Simulation summary

Calculations on the La4GeSb(001) surface in P21/m (8.6 Å film) with HSEsol (remark: doubtful: it includes the strain energy of another functional's geometry) yield a surface energy γ of 0.98 J/m2.
With mBEEF, we obtain for mercury-site lithium (site 6 of 7) in Hg7Se3Te4 in Cm (1 in 21) a computed energy separation between the highest filled and lowest empty states of 0.000 eV.
With DFT-r2SCAN, we obtain for Hf4SnAsN2 in P-6m2 (remark: doubtful) a density of states within about 0.4 eV of the Fermi energy of 0.358 states/eV per atom.
Calculations on BaSeS in Cmcm with rVV10 yield a formation energy from the elements of -1.49 eV per atom.
With HISS, we obtain for CaZnIn4 in Cmcm (remark: doubtful) a density of states within about 0.4 eV of the Fermi energy of 0.309 states/eV per atom.
Calculations on Ta2Nb5 in R-3m with MACE-MPA-0 (machine-learned potential) yield a G_Hill of 24.83 GPa, a modulus of elasticity (Hill average) of 71.08 GPa, a C11 of 203.3 GPa, a C12 of 158.5 GPa, a C13 of 157.9 GPa and a C33 of 193.1 GPa.
Calculations on the SrCaAuAl(110) surface in Amm2 (6.2 Å film) with r²SCAN+D3(BJ)+SOC yield a workfunction of 3.10 eV.
With MVS, we obtain for the (010) surface of Ca2PtAu in Amm2 (3.9 Å film) (remark: doubtful) a density of states within about 0.2 eV of the Fermi energy of 0.502 states/eV per atom.
With DFT-r2SCAN, we obtain for Zr3TiTa2Ge4 in Amm2 a formation energy from the elements of -0.74 eV per atom.
Calculations on SrCa3SiGe in Pm with DFT-r2SCAN yield a cell volume per atom of 29.2 Å3/atom.
Calculations on copper-site iridium in B2 PdCu in Pm-3m (1 in 16) with DFT-PBEsol yield a density of states within about 0.4 eV of the Fermi energy of 0.900 states/eV per atom.
Calculations on KCa2O6I in R3 with DFT-HSE06 yield a computed largest energy gap near the Fermi level of 4.520 eV and a computed energy separation between the highest filled and lowest empty states of 4.520 eV.
With DFT-PBEsol, we obtain for the ThS2(311) surface in Fm-3m (11.9 Å film) a computed Eg of 2.08 eV.
With PET-OMat-S (machine-learned potential), we obtain for CaAuInGa in C2/m a G_Hill of 27.71 GPa, a modulus of elasticity (Hill average) of 71.38 GPa, a Hill-averaged Poisson ratio of 0.288, a polycrystalline longitudinal elastic wave velocity vl of 3.455 km/s, a transverse sound velocity vt of the polycrystalline aggregate of 1.885 km/s and a θD from elastic constants of 221.9 K.
Calculations on a neutral In-on-Cd antisite in spinel CdIn2Se4 in Fd-3m (28-atom cell) with DFT-r2SCAN yield an average outward relaxation of the first-neighbor shell around the defect of -0.013 Å and a largest atomic shift in the host crystal of 0.040 Å.
Calculations on Si substituting for Al (7-fold site) in SrCu2Al3 in Cmcm (1 in 12) with HSEsol yield a density of states within about 0.4 eV of the Fermi energy of 0.170 states/eV per atom.
Calculations on Ti substituting for Mo (site 3 of 4) in Nb3Mo13 in Pm-3m (1 in 26) with MACE-MPA-0 (machine-learned potential) yield a substitution energy of -0.42 eV.
Calculations on YV2Pd9 in P4/mmm with DFT-PBEsol yield a density of states within about 0.4 eV of the Fermi energy of 0.765 states/eV per atom, a spin polarization near EF of 64.49 % and a highest spin moment of any atom of 0.991 μ_B.
Calculations on the NbCr(110) surface in Pm-3m (6.5 Å film) with DFT-PBEsol yield a net magnetic moment μ of 0.46 μ_B/atom.
Calculations on InGaBP3 in Cm with PET-OMAD-S+D3(BJ) (machine-learned potential) (remark: without LO-TO splitting) yield an ω_max(Γ) of 708 1/cm.
Calculations on SrI2 in Pbca with DFT-r2SCAN yield a computed largest energy gap near the Fermi level of 4.556 eV and a computed energy separation between the highest filled and lowest empty states of 4.556 eV.
With DFT (LDA), we obtain for RbNaLiAsCl6 in R3 an average electron effective mass of 1.21 m_0.
Calculations on the (110) surface of Cs2NaTiBr6 in Fm-3m (11.5 Å film) with DFT-PBEsol yield a surface energy γ of 0.17 J/m2.
Calculations on Cs substituting for Ba (6-fold site) in Ba3SeO6 in R-3 (1 in 9) with DFT-PBEsol yield a total spin magnetic moment of the cell of 0.990 μ_B and a highest spin moment of any atom of 0.078 μ_B.